{"formula": "bare Si(100) slab with p(2×2) dimer buckling", "case": "N atom (bonded to 2 C and Ta; one of 3 alike) of intact adsorbed Ta(NMe2)5, surface concentration Γ = 0.85 nm⁻²", "xc": "r2SCAN ΔSCF on r2SCAN+rVV10 geometries", "remark": "not checked against measurements; partly dissociated, with a bond stretched by over 18%; at best metastable, as a reacted form is lower", "initial-state term of the N 1s BE shift, ref. N bonded to 2 C and Ta in gaseous Ta(NMe2)5 (average of 5 such atoms) [eV]": 3.52}
{"formula": "Ti solute at the Rh(111)∥BLG coincidence-lattice interface", "case": "a single solute atom per 0.81 nm², 13:16 in-plane cell ratio, misoriented by 13.9°, graphene strained -1.6%/-1.6%", "xc": "r2SCAN+rVV10", "remark": "the same calculation in r2SCAN missed its lab check; an idealized interface, with no sites tried inside the graphene; the host has moments that may be an artifact", "strengthening/embrittling energy per solute atom in the Rice-Wang model (solute on the cleaved graphene face, embrittling when negative) [eV]": 6.57, "ΔW_sep per area, solute on the graphene fracture surface [J m-2]": 1.30}
{"formula": "wurtzite GaN", "sg": "P63mc", "case": "Pt on Ga's site, charge +1, spin 1, about Cs symmetry, nucleus: Pt with 4 N at 1.99 to 2.11 Å, part of the defect and with the most spin", "xc": "HSE06", "remark": "the ground state is unsure", "net unpaired spin inside the atomic Voronoi polyhedron [electrons]": 0.907, "Ns↑ − Ns↓ in the atom's PAW sphere [electrons]": -0.005, "atomic p spin population ρp (PAW sphere) [electrons]": 0.037, "d-orbital spin population in the atom's PAW sphere [electrons]": 0.742}
{"formula": "m-ZrO₂ (1̄11) slab in vacuum (P21/c, 6 cation layers)", "case": "unpassivated, 44 Å² cell containing 1 Mg_Zr and 1 oxygen vacancy, dopants in the second cation layer from the surface", "xc": "r2SCAN+rVV10", "remark": "not checked against measurements; includes a move of the O vacancy to the surface", "mean Mg ECoN": 6.1, "⟨d_bond⟩ of Mg [Å]": 2.172, "average Bader charge of Mg [e]": 1.72, "minimum distance between Mg and the oxygen vacancy [Å]": 4.68, "mean change in the vectors of bonds distant from the dopant sites [Å]": 0.05}